{"compound": "H/Ru(0001) (1 ML, fcc hollow)", "system": "Si atom (in C8H22N2Si; bonded to H and 2 N, and to 2 Ru of the surface) of reacted SiH2(NHtBu)2 (turned into C8H23N2Si (with H from the slab, on Ru)), 0.63 nm⁻² coverage", "method": "r2SCAN+rVV10", "remark": "other products may be lower", "Si–H bond length [angstrom]": 1.66, "minimum Si–N bond length [angstrom]": 1.72, "longest Si–N bond length [angstrom]": 1.93, "shortest Si(adsorbate)–Ru(surface) bond length [angstrom]": 2.34, "largest Si(adsorbate)–Ru(surface) bond distance [angstrom]": 2.43, "height along the surface normal, measured from the adsorbate-free slab's topmost heavy atom [angstrom]": 2.2}